DFT results

- orthorhombic ScGaAlN3 (space group Imm2), -2% biaxial strain in the (001) plane: r²SCAN maximum first-shell N–neighbour separation r_max 2.193 Å, strain perpendicular to the (001) plane 0.940 %
- triclinic C6H4ClNO2 (space group P1), at 3 GPa: r2SCAN+D3(BJ) maximum first-shell N–neighbour separation r_max 1.337 Å, volumetric strain -12.99 %
- NSe2O (space group P-1), at 1 GPa: r2SCAN+D3(BJ) maximum first-shell N–neighbour separation r_max 1.816 Å, volumetric strain -5.747 %
- orthorhombic Al3NPAs (space group Imm2), +1% uniaxial strain along [010]: r²SCAN maximum first-shell N–neighbour separation r_max 2.041 Å, mean transverse strain ε_trans -0.306 %